PBE+D3(BJ) gives As3Se2S (P-3m1, #164) (at 10 GPa) a volume of 17.8 Å³ per atom. DFT-PBEsol predicts that GaBNAs (R3m) has a lowest optical phonon at the zone centre (negative if imaginary) of 124.6 cm⁻¹.